Calculated properties

[HSE06] BaVAs₂O₈ in #12: calculated smallest direct band-gap energy Eg,dir = 3.15 eV
[HSE06] C₁₂H₁₆Cl₃Cu₃N₄ in #2: calculated smallest direct band-gap energy Eg,dir = 2.52 eV, calculated E_gap with SO coupling = 2.50 eV
[HSE06] RbAsSe₃ in #4: calculated smallest direct band-gap energy Eg,dir = 1.95 eV, calculated E_gap with SO coupling = 1.84 eV
[HSE06] BiZnO2F in P4mm: calculated smallest direct band-gap energy Eg,dir = 3.87 eV, calculated E_gap with SO coupling = 2.40 eV, calculated minimum direct band gap with spin-orbit coupling = 3.55 eV
[HSE06] farringtonite-type cobaltous phosphate in #14: calculated smallest direct band-gap energy Eg,dir = 4.74 eV
[HSE06] Be₅K₂As₄ in #63: calculated smallest direct band-gap energy Eg,dir = 2.10 eV, calculated E_gap with SO coupling = 1.76 eV
[HSE06] Li2CeYSe4 in P2/m: calculated smallest direct band-gap energy Eg,dir = 2.40 eV
[HSE06] Be₂MgPuH₈ in #147: calculated smallest direct band-gap energy Eg,dir = 0.44 eV
[HSE06] C₁₀H₁₅NO₂S in #4: calculated smallest direct band-gap energy Eg,dir = 4.29 eV, calculated E_gap with SO coupling = 4.29 eV
[HSE06] CuGeSiP₃ in #8: calculated smallest direct band-gap energy Eg,dir = 0.43 eV, calculated E_gap with SO coupling = 0.37 eV, calculated minimum direct band gap with spin-orbit coupling = 0.43 eV
[HSE06] Rb2PbZr3O8 in R3m: calculated smallest direct band-gap energy Eg,dir = 4.88 eV, calculated E_gap with SO coupling = 4.65 eV, calculated minimum direct band gap with spin-orbit coupling = 4.67 eV
[HSE06] ZrTm₂Rb₂S₆ in #12 (remark: 4f levels left out): calculated smallest direct band-gap energy Eg,dir = 3.17 eV
[HSE06] Cs2RbAcCl6 in C2/m: calculated smallest direct band-gap energy Eg,dir = 6.52 eV, calculated E_gap with SO coupling = 6.41 eV, calculated minimum direct band gap with spin-orbit coupling = 6.44 eV
[HSE06] C2H5O6P in P21/c: calculated smallest direct band-gap energy Eg,dir = 7.08 eV, calculated E_gap with SO coupling = 7.08 eV
[HSE06] C₁₆H₁₄N₄O₂ in #2: calculated smallest direct band-gap energy Eg,dir = 2.16 eV, calculated E_gap with SO coupling = 2.14 eV
[HSE06] CoRbCsCl₄ in #11: calculated smallest direct band-gap energy Eg,dir = 4.70 eV